Simulation summary

compound; space group; theory; remark; mean Ca-site bond distance (CN = 4) [Å]
BaCaHf2O6; I4mm; DFT-r2SCAN; doubtful; 2.445